First-principles data

## amorphous InGaZnO_x (In/Ga/Zn molar ratio 2/1/2), O atom (bonded to 2 In and 1 Zn; 3.39 Å from the defect) at an O vacancy (charge +2; the missing O was bonded to 3 In; nearest metals In at 2.5 Å, In at 2.5 Å, In at 2.5 Å, In at 3.3 Å and Zn at 3.4 Å)
r2SCAN results
remark: such values missed their lab check; a learned potential made the glass; includes a lasting rearrangement of the glass
¹⁷O NMR quadrupolar coupling parameter C_Q: -3.17 MHz
quadrupolar asymmetry parameter η_Q: 0.62

## amorphous ternary oxide containing indium and zinc in a mole ratio of 1 to 5, O atom (bonded to 1 In and 3 Zn; 3.18 Å from the defect) at interstitial H (charge -1; as a hydroxyl; nearest metals Zn at 2.3 Å, Zn at 2.3 Å, In at 2.5 Å, Zn at 2.6 Å and Zn at 2.6 Å)
LAK on r2SCAN geometries results
remark: such values missed their lab check; a learned potential made the glass; it may ionize in a larger cell; metals trap two of the electrons, and in HSE06 such forms are almost never as stable as charge +1; includes a lasting rearrangement of the glass
¹⁷O NMR quadrupolar coupling parameter C_Q: 2.39 MHz

## amorphous InGaZnO4 of low density (5.24 g/cm³), O atom (bonded to 1 In and 2 Ga; 3.10 Å from the defect) at an O vacancy holding two H (charge 0; as two H on metals; the missing O was bonded to 2 In and 2 Zn; nearest metals In at 1.9 Å, In at 2.2 Å, Zn at 2.3 Å, Zn at 2.3 Å and Ga at 3.4 Å)
LAK on r2SCAN geometries results
remark: such values missed their lab check; a learned potential made the glass
¹⁷O NMR quadrupolar coupling parameter C_Q: 4.54 MHz

## amorphous ternary oxide containing indium and zinc in a mole ratio of 1 to 3, O atom (bonded to 4 Zn; 2.66 Å from the defect) at interstitial H (charge -1; as H on metal; nearest metals Zn at 1.7 Å, Zn at 1.7 Å, In at 2.6 Å, Zn at 2.8 Å and Zn at 3.0 Å)
HSE06 on r2SCAN geometries results
remark: such values missed their lab check; a learned potential made the glass; usually not the lowest form at this charge; includes a lasting rearrangement of the glass
¹⁷O NMR quadrupolar coupling parameter C_Q: 2.52 MHz